First-principles data

SbTeBr (P3m1, No. 156), two-dimensional (2D) nanosheet, number of layers: 1 by rVV10 (remark: doubtful) -> E_vac − E_VBM 6.48 eV
ordered CdS0.6Se0.2Te0.2 (Imm2, No. 44), (010) face, 4.3 Å thick film by r2SCAN+D3(BJ)-ATM -> E_vac − E_VBM 5.47 eV
Mg3Zn3S5Se (Cm), (010) surface, 17.7 Å film by DFT-PBEsol -> E_vac − E_VBM 6.08 eV
LaHBr2 (P6_3/mmc, No. 194), two-dimensional (2D) nanosheet, number of layers: 1 by r2SCAN+rVV10 -> E_vac − E_VBM 7.48 eV
TcSrO3 (C2/m, No. 12), (100) face, 6.1 Å thick film by r2SCAN+D3(BJ)-ATM -> E_vac − E_VBM 3.35 eV
YAlSi (I41md), (110) surface, 4.3 Å film by DFT (LDA) -> E_vac − E_VBM 4.03 eV
SbSeCl, N(Se) defect in a sheet, 1 of 10 replaced by hybrid DFT (HSE06) (remark: doubtful) -> E_vac − E_VBM 6.47 eV
HgAg2GeSe4 (I-42m, No. 121), (100) face, 14.7 Å thick film by DFT (r2SCAN) -> E_vac − E_VBM 6.06 eV
CdBaOS (P6_3mc, No. 186), (11-20) face, 4.2 Å thick film by DFT (r2SCAN) -> E_vac − E_VBM 4.68 eV
Sr2MnO3F (P4/nmm), (100) surface, 7.6 Å film by optB88-vdW (remark: not the ground state) -> E_vac − E_VBM 3.49 eV
Sn3La4Sr2O2 (I4/mmm, No. 139), (101) face, 4.8 Å thick film by r2SCAN-L -> E_vac − E_VBM 2.24 eV
Al2InSb3 (Cc, No. 9), (010) face, 13.3 Å thick film by hybrid DFT (HSE06) -> E_vac − E_VBM 5.11 eV
AgMgCl3 (P-31m, No. 162), (10-10) face, 22.7 Å thick film by HSEsol -> E_vac − E_VBM 8.29 eV
ordered Cd0.25Hg0.75Te (R3m, No. 160), (11-20) face, 4.6 Å thick film by DFT (LDA) -> E_vac − E_VBM 5.34 eV
ordered Mg0.5Zn0.5S (Pmc2_1, No. 26), (010) face, 6.8 Å thick film by DFT-PBEsol -> E_vac − E_VBM 6.33 eV
YCuSTe (P21/c), (010) surface, 11.0 Å film by hybrid DFT (HSE06) -> E_vac − E_VBM 5.62 eV